With vdW-DF-cx, we obtain for zinc silicate (Zn2SiO4) [P-3m1] an electron effective mass m* of 0.32 m₀. With r²SCAN, we obtain for SnHgLi2TeSe3 [Cm] an electron effective mass m* of 0.15 m₀.